DFT results

r2SCAN gives orthorhombic Mg<sub>2</sub>Au<sub>8</sub>Sn [Immm, #71] an unscreened Drude plasma frequency ħω_p of 5.80 eV, a lowest bare plasma energy over all polarisations of 4.81 eV, a plasmonic FOM (−Re ε/Im ε) at 633 nm of 0.87, an opaque-surface solar absorptance α<sub>sol</sub> of 25 %, a daylight transmittance of a 10 nm film of 24 % and a hyperbolic bandwidth of 0.00 eV. r2SCAN gives orthorhombic Cu<sub>7</sub>Ag [Cmmm, #65] an unscreened Drude plasma frequency ħω_p of 8.71 eV, a lowest bare plasma energy over all polarisations of 8.49 eV, a plasmonic FOM (−Re ε/Im ε) at 633 nm of 1.4, an opaque-surface solar absorptance α<sub>sol</sub> of 19 %, a daylight transmittance of a 10 nm film of 41 % and a hyperbolic bandwidth of 0.00 eV. r2SCAN predicts that Ca4PdN [C2/c] has an unscreened Drude plasma frequency ħω_p of 2.45 eV, a lowest bare plasma energy over all polarisations of 1.58 eV, an energy of the lowest plasmon mode of 10.00 eV, a plasmonic FOM (−Re ε/Im ε) at 633 nm of 0.34, an opaque-surface solar absorptance α<sub>sol</sub> of 52 % and a daylight transmittance of a 10 nm film of 60 %. r2SCAN gives Ca2MgCu3Ga4 [P-4m2] an unscreened Drude plasma frequency ħω_p of 6.34 eV, a lowest bare plasma energy over all polarisations of 5.47 eV, an energy of the lowest plasmon mode of 13.07 eV, a plasmonic FOM (−Re ε/Im ε) at 633 nm of 1.2, an opaque-surface solar absorptance α<sub>sol</sub> of 26 % and a daylight transmittance of a 10 nm film of 39 %.